Simulation summary

Crystal & System & Theory & Remark & Result \\
\hline
a-In–Ga–Zn–O with cation ratio In:Ga:Zn = 2:1:3 & Zn atom (bonded to 5 O; 3.33 Å from the defect) at an O vacancy (charge 0; the missing O was bonded to 1 In, 1 Ga and 2 Zn; nearest metals Zn at 1.6 Å, Zn at 1.6 Å, In at 2.0 Å, Ga at 2.3 Å and Zn at 3.3 Å) & r²SCAN & such values missed their lab check; a learned potential made the glass & ⁶⁷Zn quadrupolar coupling constant C_Q 15.6 MHz; electric field gradient asymmetry parameter 0.62 \\
non-crystalline InGaZnO4 & Zn atom (bonded to 4 O; 2.73 Å from the defect) at an O vacancy holding one H (charge -1; as H on metal; the missing O was bonded to 3 In and 1 Zn; nearest metals In at 1.7 Å, Zn at 1.7 Å, In at 2.1 Å, In at 2.5 Å and Ga at 3.6 Å) & r²SCAN & such values missed their lab check; a learned potential made the glass; it may ionize in a larger cell; metals trap two of the electrons, and in HSE06 such forms are almost never as stable as charge +1 & ⁶⁷Zn quadrupolar coupling constant C_Q 18.3 MHz; electric field gradient asymmetry parameter 0.37 \\
amorphous Ga-Zn oxide (Ga:Zn = 1:2) & Zn atom (bonded to 4 O; 3.62 Å from the defect) at interstitial H (charge -1; as a hydroxyl; nearest metals Ga at 2.4 Å, Zn at 2.4 Å, Zn at 2.5 Å, Zn at 2.6 Å and Zn at 2.7 Å) & HSE06 on r2SCAN geometries & such values missed their lab check; a learned potential made the glass; metals trap two of the electrons, and in HSE06 such forms are almost never as stable as charge +1; the sign means little, as η is near 1 & ⁶⁷Zn quadrupolar coupling constant C_Q -13.0 MHz \\
amorphous In-Ga-Zn oxide (In:Ga:Zn = 5:1:6) & Zn atom (bonded to 4 O at 1.91 to 2.01 Å) (the lower in coupling of 2 such), defect-free, quenched sample 7 & HSE06 on r2SCAN geometries & such values missed their lab check; a learned potential made the glass & ⁶⁷Zn quadrupolar coupling constant C_Q 18.9 MHz \\
amorphous In-Zn oxide (In:Zn = 1:2) & Zn atom (bonded to 4 O at 1.89 to 2.12 Å), defect-free, quenched sample 5 & HSE06 on r2SCAN geometries & such values missed their lab check; a learned potential made the glass & ⁶⁷Zn quadrupolar coupling constant C_Q -14.7 MHz \\
amorphous In-Zn mixed oxide with a molar In-to-Zn ratio of 2:1 & Zn atom (bonded to 4 O at 1.92 to 2.16 Å), defect-free, quenched sample 3 & r²SCAN & such values missed their lab check; a learned potential made the glass & ⁶⁷Zn quadrupolar coupling constant C_Q 30.0 MHz; electric field gradient asymmetry parameter 0.65 \\
amorphous In-Zn mixed oxide with a molar In-to-Zn ratio of 1:5 & Zn atom (bonded to 4 O; 2.51 Å from the defect) at two interstitial H from a split H2 (charge 0; as one H on metal and a hydroxyl; the metals nearest to either H are Zn at 1.6 Å, Zn at 2.4 Å, Zn at 2.5 Å, In at 2.6 Å and In at 2.7 Å) & LAK on r2SCAN geometries & such values missed their lab check; a learned potential made the glass; includes a lasting rearrangement of the glass & ⁶⁷Zn quadrupolar coupling constant C_Q 11.4 MHz \\
amorphous In-Ga-Zn oxide (In:Ga:Zn = 2:3:1) & Zn atom (bonded to 5 O; 3.74 Å from the defect) at interstitial H (charge -1; as H on metal; nearest metals Ga at 1.5 Å, Ga at 2.5 Å, Ga at 2.7 Å, In at 2.9 Å and In at 3.2 Å) & LAK on r2SCAN geometries & such values missed their lab check; a learned potential made the glass; usually not the lowest form at this charge & ⁶⁷Zn quadrupolar coupling constant C_Q 23.7 MHz \\
amorphous In-Zn oxide (In:Zn = 1:3) & Zn atom (bonded to 5 O; 3.68 Å from the defect) at an O vacancy with one H 2.4 Å away (charge -1; as H on metal; the missing O was bonded to 1 In and 3 Zn; the metals nearest to the vacant site are In at 1.7 Å, Zn at 1.8 Å, Zn at 2.0 Å, Zn at 2.3 Å and In at 3.3 Å) & LAK on r2SCAN geometries & such values missed their lab check; a learned potential made the glass; it may ionize in a larger cell; metals trap two of the electrons, and in HSE06 such forms are almost never as stable as charge +1 & ⁶⁷Zn quadrupolar coupling constant C_Q 12.1 MHz \\
amorphous Ga-Zn mixed oxide with a molar Ga-to-Zn ratio of 1:1 & Zn atom (bonded to 4 O at 1.92 to 2.07 Å) (the higher in coupling of 2 such), defect-free, quenched sample 6 & r²SCAN & such values missed their lab check; a learned potential made the glass & ⁶⁷Zn quadrupolar coupling constant C_Q 23.0 MHz; electric field gradient asymmetry parameter 0.36 \\
amorphous Ga-Zn oxide (Ga:Zn = 2:1) & Zn atom (bonded to 5 O; to 6 O without the defect; 3.72 Å from the defect) at interstitial H (charge -1; as a hydroxyl; nearest metals Ga at 2.5 Å, Zn at 2.5 Å, Zn at 2.5 Å, Zn at 2.6 Å and Ga at 2.7 Å) & LAK on r2SCAN geometries & such values missed their lab check; a learned potential made the glass; metals trap two of the electrons; includes a lasting rearrangement of the glass & ⁶⁷Zn quadrupolar coupling constant C_Q 23.8 MHz \\
amorphous In-Ga-Zn oxide (In:Ga:Zn = 1:3:6) & Zn atom (bonded to 4 O; 3.90 Å from the defect) at interstitial H (charge +1; as a hydroxyl; nearest metals Ga at 2.4 Å, Zn at 2.6 Å, Zn at 2.6 Å, Ga at 2.8 Å and Zn at 3.1 Å) & r²SCAN & such values missed their lab check; a learned potential made the glass & ⁶⁷Zn quadrupolar coupling constant C_Q 24.2 MHz; electric field gradient asymmetry parameter 0.31 \\
a-In–Ga–Zn–O with cation ratio In:Ga:Zn = 1:1:2 & Zn atom (bonded to 4 O at 1.95 to 2.05 Å), defect-free, quenched sample 7 & HSE06 on r2SCAN geometries & such values missed their lab check; a learned potential made the glass & ⁶⁷Zn quadrupolar coupling constant C_Q 21.6 MHz \\
amorphous Ga-Zn oxide (Ga:Zn = 1:5) & Zn atom (bonded to 4 O; 3.86 Å from the defect) at an O vacancy (charge 0; the missing O was bonded to 1 Ga and 2 Zn; nearest metals Ga at 1.5 Å, Zn at 1.5 Å, Zn at 2.2 Å, Zn at 3.2 Å and Zn at 3.6 Å) & HSE06 on r2SCAN geometries & such values missed their lab check; a learned potential made the glass & ⁶⁷Zn quadrupolar coupling constant C_Q -21.8 MHz \\
amorphous In-Zn oxide (In:Zn = 1:1) & Zn atom (bonded to 4 O; 3.61 Å from the defect) at interstitial H (charge -1; as H on metal; nearest metals Zn at 1.6 Å, Zn at 1.6 Å, In at 2.9 Å, In at 2.9 Å and In at 3.2 Å) & r²SCAN & such values missed their lab check; a learned potential made the glass; usually not the lowest form at this charge; includes a lasting rearrangement of the glass; the sign means little, as η is near 1 & ⁶⁷Zn quadrupolar coupling constant C_Q -22.2 MHz; electric field gradient asymmetry parameter 0.97 \\
amorphous In-Zn mixed oxide with a molar In-to-Zn ratio of 5:1 & Zn atom (bonded to 5 O; 3.54 Å from the defect) at an O vacancy holding one H (charge -1; as H on metal; the missing O was bonded to 3 In; nearest metals In at 1.9 Å, In at 2.0 Å, In at 3.4 Å, In at 3.5 Å and Zn at 3.5 Å) & LAK on r2SCAN geometries & such values missed their lab check; a learned potential made the glass; it may ionize in a larger cell; metals trap two of the electrons, and in HSE06 such forms are almost never as stable as charge +1 & ⁶⁷Zn quadrupolar coupling constant C_Q -25.0 MHz \\
a-In–Ga–Zn–O with cation ratio In:Ga:Zn = 2:1:2 & Zn atom (bonded to 4 O at 1.91 to 2.02 Å) (the 2nd highest in coupling of 3 such), defect-free, quenched sample 6 & r²SCAN & such values missed their lab check; a learned potential made the glass & ⁶⁷Zn quadrupolar coupling constant C_Q 15.6 MHz; electric field gradient asymmetry parameter 0.26 \\
a-In–Ga–Zn–O with cation ratio In:Ga:Zn = 3:1:1 & Zn atom (bonded to 5 O at 1.92 to 2.23 Å), defect-free, quenched sample 7 & HSE06 on r2SCAN geometries & such values missed their lab check; a learned potential made the glass & ⁶⁷Zn quadrupolar coupling constant C_Q -29.0 MHz \\
amorphous In-Ga-Zn oxide (In:Ga:Zn = 1:2:1) & Zn atom (bonded to 4 O; 3.47 Å from the defect) at interstitial H (charge +1; as a hydroxyl; nearest metals In at 2.6 Å, Zn at 2.7 Å, In at 2.8 Å, Zn at 2.9 Å and In at 3.0 Å) & HSE06 on r2SCAN geometries & such values missed their lab check; a learned potential made the glass & ⁶⁷Zn quadrupolar coupling constant C_Q -26.0 MHz \\
a-In–Ga–Zn–O with cation ratio In:Ga:Zn = 1:1:4 & Zn atom (bonded to 4 O; 3.98 Å from the defect) at interstitial H (charge +1; as a hydroxyl; nearest metals Zn at 2.3 Å, Ga at 2.4 Å, Zn at 2.5 Å, Ga at 2.6 Å and Zn at 3.1 Å) & r²SCAN & such values missed their lab check; a learned potential made the glass; includes a lasting rearrangement of the glass & ⁶⁷Zn quadrupolar coupling constant C_Q 14.2 MHz; electric field gradient asymmetry parameter 0.48 \\
amorphous In-Ga-Zn oxide (In:Ga:Zn = 1:3:2) & Zn atom (with a share of the trapped electrons; neighbours O at 1.97, 1.98 and 2.19 Å; nearest metal In at 2.62 Å; 2.77 Å from the defect) at interstitial H (charge -1; as a hydroxyl; nearest metals Zn at 2.4 Å, Ga at 2.4 Å, In at 2.7 Å, Zn at 2.8 Å and Zn at 2.8 Å) & LAK on r2SCAN geometries & such values missed their lab check; a learned potential made the glass; metals trap two of the electrons, and in HSE06 such forms are almost never as stable as charge +1 & ⁶⁷Zn quadrupolar coupling constant C_Q 26.1 MHz; electric field gradient asymmetry parameter 0.26 \\